[r²SCAN+rVV10] bare TiN(100) surface, inhibitor layer of butylamine (bound by BuNH2 → C4H10N* + ½ H2), 1.78 nm² cell, 0.6 molecules per nm²: average N-Ti distance in the surface bonds = 1.94 Å, mean net Bader charge of the largest adsorbed fragment per molecule = -0.56 e, supercell dipole moment change from the uninhibited surface, positive when the positive end points to the vacuum = 0.02 e Å